Task: estimate the r2SCAN shifted to the HSE06 gap+SOC result for F4 I1 Tl5 in C2/m.
Answer: theoretical onset above band gap 0.44 eV, onset of direct absorption at 10 per μm 3.06 eV, direct absorption at 589 nm 0.00 per μm and efficiency of an ideal solar cell 0.5 μm thick by direct absorption 9.8 %

Task: estimate the DFT-r2SCAN result for Ca2Pd3CuSn4 in P-4m2.
Answer: reflectance (450 nm) 40 %, reflectance (550 nm) 61 %, reflectance (633 nm) 72 % and reflectance (650 nm) 73 %